Computed values

* AlAsO4 [Pnma], ion: Cr3+, site: Al: NEVPT2 position of the Cr³⁺ ⁴T_2 absorption band 2.00 eV, ⁴A2→⁴T1(F) transition energy of Cr³⁺ 3.16 eV